{"compound": "Cu3ZrSe4", "space_group": "No. 215", "method": "r²SCAN", "DOS at E_F [per eV per atom]": 1.00}
{"compound": "MgAl2Ge2", "space_group": "No. 164", "method": "r²SCAN", "DOS at E_F [per eV per atom]": 0.091}
{"compound": "Hf3Pt12Sn", "space_group": "No. 123", "method": "r²SCAN", "DOS at E_F [per eV per atom]": 0.13}
{"compound": "Sc3MgN", "space_group": "No. 11", "method": "r²SCAN", "DOS at E_F [per eV per atom]": 0.59}
{"compound": "SrCu2GaF8", "space_group": "No. 2", "method": "r2SCAN+U", "DOS at E_F [per eV per atom]": 0.47}
{"compound": "CmIrO4", "space_group": "P21/c", "method": "r²SCAN", "DOS at E_F [per eV per atom]": 0.29}
{"compound": "CePdAl", "space_group": "No. 189", "method": "r²SCAN", "DOS at E_F [per eV per atom]": 1.30}
{"compound": "Cu6Si", "space_group": "No. 166", "method": "r²SCAN", "DOS at E_F [per eV per atom]": 0.27}
{"compound": "Sc3MgAg4", "space_group": "No. 123", "method": "r²SCAN", "DOS at E_F [per eV per atom]": 0.66}
{"compound": "Y5Ta2O12", "space_group": "No. 12", "method": "r²SCAN", "DOS at E_F [per eV per atom]": 0.063}
{"compound": "Pt4Cu3Si", "space_group": "No. 139", "method": "r²SCAN", "DOS at E_F [per eV per atom]": 0.33}
{"compound": "Ta3Mo4Cr", "space_group": "No. 123", "method": "r²SCAN", "DOS at E_F [per eV per atom]": 0.48}
{"compound": "ordered CuTe0.5S0.5", "space_group": "No. 160", "method": "r²SCAN", "DOS at E_F [per eV per atom]": 0.82}
{"compound": "MoRhPt6", "space_group": "No. 12", "method": "r²SCAN", "DOS at E_F [per eV per atom]": 0.78}
{"compound": "Ba3Al2SnGe", "space_group": "No. 44", "method": "r²SCAN", "DOS at E_F [per eV per atom]": 0.36}
{"compound": "Ag5Al7", "space_group": "No. 25", "method": "r²SCAN", "DOS at E_F [per eV per atom]": 0.31}
{"compound": "Hf2ZrIr2In3", "space_group": "Amm2", "method": "r²SCAN", "DOS at E_F [per eV per atom]": 0.31}
{"compound": "Y8C4O3", "space_group": "No. 12", "method": "r²SCAN", "DOS at E_F [per eV per atom]": 0.22}
{"compound": "La2YAu", "space_group": "No. 44", "method": "r²SCAN", "DOS at E_F [per eV per atom]": 1.12}
{"compound": "V2Fe3Al", "space_group": "No. 65", "method": "r²SCAN", "DOS at E_F [per eV per atom]": 0.63}
{"compound": "Sc2Co2Sn2C", "space_group": "No. 12", "method": "r²SCAN", "DOS at E_F [per eV per atom]": 0.62}
{"compound": "Ta5Mo4Cr", "space_group": "P4/mmm", "method": "r²SCAN", "DOS at E_F [per eV per atom]": 0.69}
{"compound": "ordered Ag7Sn0.5Ge0.5", "space_group": "No. 38", "method": "r²SCAN", "DOS at E_F [per eV per atom]": 0.26}
{"compound": "Y6ZnTe3S2", "space_group": "No. 12", "method": "r2SCAN+rVV10", "DOS at E_F [per eV per atom]": 0.36}
{"compound": "Ag2Al3", "space_group": "No. 166", "method": "r²SCAN", "DOS at E_F [per eV per atom]": 0.27}
{"compound": "Zr4NiCuP2", "space_group": "No. 6", "method": "r²SCAN", "DOS at E_F [per eV per atom]": 0.65}
{"compound": "Sm3Mn4Sn4", "space_group": "No. 71", "method": "r²SCAN", "DOS at E_F [per eV per atom]": 0.54}
{"compound": "ordered Ta0.5Nb0.5P", "space_group": "No. 44", "method": "r²SCAN", "DOS at E_F [per eV per atom]": 0.045}
{"compound": "La3Ru2Si4", "space_group": "C2/m", "method": "r²SCAN", "DOS at E_F [per eV per atom]": 0.59}
{"compound": "Ti4Rh3Zn", "space_group": "No. 123", "method": "r²SCAN", "DOS at E_F [per eV per atom]": 0.83}
{"compound": "Ca3Y5", "space_group": "No. 123", "method": "r²SCAN", "DOS at E_F [per eV per atom]": 0.54}
{"compound": "Zr4Mn4Si7", "space_group": "No. 139", "method": "r²SCAN", "DOS at E_F [per eV per atom]": 0.50}